Calculated properties

Within r²SCAN+rVV10, Tl2Ca(SeO3)2 in C2/m is found to have a distance between the nearest selenium and oxygen atoms of 1.69 Å, a distance between the nearest calcium and oxygen atoms of 2.34 Å and a distance between the nearest thallium and oxygen atoms of 2.62 Å.